{"formula": "VAu4", "sg": "C2/m", "case": "under +2.4% shear between [010] and [100]", "xc": "DFT-PBEsol", "magnetic moment [Bohr magnetons per atom]": 0.00, "experiment": "unstrained VAu4 (I4/m): saturation moment per atom 0.2 μB (approximate, one of several experimental values)"}
{"formula": "Cu2MgCl4", "sg": "Aem2", "case": "at 1.5 GPa", "xc": "r²SCAN0", "calculated Eg (direct) [eV]": 3.950}